* oxygen vacancy with incorporated hydrogen near the interface between amorphous ZrO<sub>2</sub> and the amorphous Al<sub>2</sub>O<sub>3</sub> beneath it, depth in a-Al<sub>2</sub>O<sub>3</sub> = 1.9 Å, relative to interface 1: HSE (remark: one site in one model; includes a wider rearrangement of the stack; not checked against measurements) hydrogen binding energy with respect to interstitial H 4.7 Å into amorphous Al<sub>2</sub>O<sub>3</sub> (positive = bound), Fermi level at the conduction-band minimum of amorphous ZrO<sub>2</sub> -0.70 eV